Calculated properties

Calculations on SrCa3Bi6 [C2] with r2SCAN yield an energy of formation of -0.7 eV/atom.
Calculations on Zr3NbPd4Ga4 [Cm, monoclinic] with PBEsol yield a longitudinal speed of sound in a polycrystal of 4.816 km/s, a transverse speed of sound in a polycrystal of 2.203 km/s and an elastic Debye temperature of 291.7 K.
With PBEsol, we obtain for TaWRu6 [P4/mmm] a phonon-limited resistivity at 300 K of 12 μΩ cm.
Calculations on Li2KI3 [P-4m2] (at 4 GPa) with BEEF-vdW yield a volume of 30 Å³/atom.
Calculations on ordered Sn0.375Ge0.625 [Amm2, orthorhombic] with PBEsol yield a density of states within about 0.2 eV of the Fermi level of 0.091 states/eV per atom.
With LDA, we obtain for ordered AgInSe0.5S1.5 [C2, monoclinic] (remark: doubtful: it includes the strain energy of another functional's geometry) an energy of formation of -0.4 eV/atom.
With PBEsol, we obtain for MgLaPdSi2 [I-4m2, tetragonal] (remark: without LO-TO splitting) a top optical phonon of 414 cm-1.
With PBEsol, we obtain for Ti6Zn2As [P-62m] an elastic constant C33 of 190.6 GPa, an elastic constant C44 of 86.23 GPa, a Poisson's ratio (Hill average) of 0.274, a longitudinal speed of sound in a polycrystal of 6.278 km/s, a transverse speed of sound in a polycrystal of 3.505 km/s and an elastic Debye temperature of 462.6 K.
Calculations on ordered Mg0.25Hg0.75S0.5Se0.25Te0.25 [Cm, monoclinic] with MACE-MPA-0 (machine-learned potential) yield a bulk modulus of 35 GPa.
With HSE06, we obtain for ordered TiS1.75Te0.25 [R3m, rhombohedral] a bulk modulus of 48 GPa.
Calculations on LiCa2PSe [P4/mmm, tetragonal] ((001)-plane biaxial strain: -3%) with PBEsol (remark: doubtful) yield a mean electronic relative permittivity of 7.296 and a long-wavelength refractive index (mean over directions) of 2.701.
With PET-OMat-S (machine-learned potential), we obtain for Ti5Ru [P4/mmm, tetragonal] a shear modulus (Hill average) of 48.80 GPa, a Young's modulus (Hill average) of 128.9 GPa, an elastic constant C11 of 215.5 GPa, an elastic constant C12 of 70.05 GPa, an elastic constant C13 of 93.08 GPa and an elastic constant C33 of 145.6 GPa.
With vdW-DF2, we obtain for Mg2Cd3SSe4 [R3m] a calculated smallest direct gap of 0.648 eV.
Calculations on Ba2Cu3P [Pmm2, orthorhombic] with LDA (remark: doubtful: it includes the strain energy of another functional's geometry) yield an energy of formation of -0.3 eV/atom.
Calculations on CaSc2Te3 [P-3m1] with HSE06 yield a density of states within about 0.2 eV of the Fermi level of 0.338 states/eV per atom.
With r2SCAN, we obtain for SrPb3S4 [R-3m, rhombohedral] a lattice constant a of 4.241 Å, a lattice constant c of 41.57 Å, a density of 6.443 g/cm³, a mean distance to the nearest neighbour of 2.994 Å, a shortest distance from S to its first shell of neighbours of 2.992 Å and a longest distance from S to its first shell of neighbours of 3.015 Å.